Simulation summary

When the surface reaction PF(ads) → F(ads) + P(ads) on Al-terminated Ni2Al3(10-11) is calculated with rev-vdW-DF2, the F-P separation at the saddle point for the dissociating bond is 1.80 Å, the ν‡ (magnitude of the imaginary frequency, fixed slab) is 128 cm^-1, the q_ads(TS), net Bader charge is -2.02 e and the zero-point energy correction to the forward activation energy is -0.02 eV.